crystal & space group & case & functional & lattice thermal conductivity (kL) [W/m·K] & lattice thermal conductivity κ_pure of isotopically pure material [W/m·K] & lattice contribution to the thermal conductivity with 100 nm grains [W/m·K] & lattice thermal diffusivity αL [mm²/s] & ρc_v [MJ/(m³ K)] & anharmonic phonon line width in % of frequency (heat-capacity-weighted average) \\
\hline
BaMn(PO4)2 & C2/m & at 600 K & r2SCAN+U & 1.8 & 1.8 & 1.7 & 0.66 & 2.75 & 5.1 \\